Calculated properties

1. Cu6Sn (R-3m), +0.75% biaxial strain in the (10-10) plane: HSE06 calculated band gap 0.0 eV
2. K3SeO4F (I4/mcm), strained +1.5% in shear between [100] and [001]: r2SCAN calculated band gap 4.8 eV
3. Ge2Bi2Te5 (Cm): evGW0@PBEsol calculated band gap 0.4 eV
4. AgInOS (P2_1/c): HSE06 calculated band gap 1.1 eV
5. CaScSb2 (I4/mmm), ε_biax = +3.6% in the (001) plane: rev-vdW-DF2 calculated band gap 0.0 eV
6. Ba2UAg2S5 (C2/m): HSE06 calculated band gap 1.9 eV
7. Ba2Bi2O7 (C2/m): HSE06 calculated band gap 2.9 eV
8. C4H6AuF6N2P (Pa-3): HSE06+D3(BJ) calculated band gap 5.9 eV
9. Sc5BiTe4 (Immm): HSE06 calculated band gap 0.0 eV
10. HfRhSn (Pnma): HISS calculated band gap 0.0 eV
11. Ba2Ca2Hg4BiSb3 (Cm), on the lattice of Ba2Ca2Au4BiSb3: HSE06 calculated band gap 0.0 eV
12. CaMgAu2Si2 (P-3m1): LDA calculated band gap 0.0 eV
13. CoPS (cobalt phosphosulfide) (P2_13): HSE06 calculated band gap 2.1 eV [experimental value: CoPS (pyrite-type derivative, tetragonal): band gap = 0.4 eV (298 K)]
14. Pb3Ge5Se2Te6 (Cm): sX-LDA calculated band gap 0.6 eV
15. Mg2V2O7 (magnesium pyrovanadate) (P-1): HSE06 calculated band gap 4.6 eV
16. MnCr2SiSe6 (R3), ε_biax = +2% in the (0001) plane: HSE06 calculated band gap 0.8 eV
17. Sb2O5 (antimony pentoxide) (Pbam): HSE06 calculated band gap 1.0 eV [experimental value: Sb2O5 (phase not stated): band gap = 3.0 eV (anodic passive film on the metal)]
18. InSbF6 (R-3), lattice fixed to that of InAsF6: HSE06 (remark: doubtful: two programs disagree under PBEsol) calculated band gap 4.3 eV
19. MnFeZn4 (Immm), strained +3.38% in shear between [100] and [001]: HISS calculated band gap 0.0 eV
20. ZrAuAg (I4mm): HSE06 calculated band gap 0.0 eV
21. Sb4TeSe3Cl4 (P3m1), ε_biax = -0.8% in the (0001) plane: TASK calculated band gap 2.0 eV
22. Rh4AuMg3 (I41/amd), at 10 GPa: r2SCAN calculated band gap 0.0 eV
23. RhAl2 (Fm-3m): PBEsol calculated band gap 0.0 eV
24. Ti4SnS7Se3 (P3m1): r2SCAN+D3(BJ) calculated band gap 0.0 eV